Computed values

At the ωB97M-V//ωB97X-D3(BJ) level, gaseous Mo(NH2O)(acac)2(OH) (acac: acetylacetonate) (remark: the singlet is spin-contaminated, so the true gap may be twice this) shows a spin-state splitting (singlet minus triplet) of 19.3 kJ mol⁻¹.
At the PBE0-D3(BJ)//ωB97X-D3(BJ) level, gaseous Mo(OOH)I3 (remark: the singlet is spin-contaminated, so the true gap may be twice this) shows a spin-state splitting (singlet minus triplet) of 32.5 kJ mol⁻¹.
At the ωB97M-V//ωB97X-D3(BJ) level, gaseous Pt(OOH)F5 (remark: the singlet is spin-contaminated, so the true gap may be twice this; a species has a lower, rearranged form; strong spin-orbit coupling is left out) shows a spin-state splitting (singlet minus triplet) of 1.2 kJ mol⁻¹.
According to ωB97M-V//ωB97X-D3(BJ), gaseous Ni(CH3N(CH3)NH)(tmeda)Cl (tmeda: tetramethylethylenediamine) (remark: a ground state's spin is unsure) has a spin-state splitting (singlet minus triplet) of 4.7 kJ mol⁻¹.